{"formula": "Cd2BeSe3", "sg": "P3m1", "xc": "GGA-PBE", "hole mass (harmonic mean over directions) [m_e]": 0.256}
{"formula": "Sr2RhO2S2", "sg": "I4/mmm", "xc": "GGA-PBEsol", "energy of formation [eV/atom]": -1.64}